Calculated properties

r2SCAN, an upper bound predicts that Sr₃Pb₂Ti₆SnO₁₈ (space group No. 156) has a depth of the polar well of 13.8 meV per atom and a barrier to reversing the polarisation of 13.8 meV per atom. DFT-HSE06 gives BeHfSe₂ (space group No. 186) a computed least direct gap of 1.40 eV.